Simulation summary

Q: What does r2SCAN+rVV10//rev-vdW-DF2 give for NO/Ru(0001) (1.02 nm² cell) (remark: lies above a mixture of thinner and denser layers in rev-vdW-DF2)?
A: The coverage-averaged adsorption energy at 5.9/nm², per adsorbate, negative when stable is -2.69 eV.